{"formula": "the reaction Al(CH3)2Cl* → Al(CH3)2* + Cl* on Al-terminated NiAl(100)", "xc": "RPBE//rev-vdW-DF2", "remark": "it probably has a faster way to split", "forward barrier Ea,fwd, referenced to the adsorbed reactant [eV]": 0.14, "transition-state level on the energy profile, with the gas-phase reactant as zero [eV]": -0.93}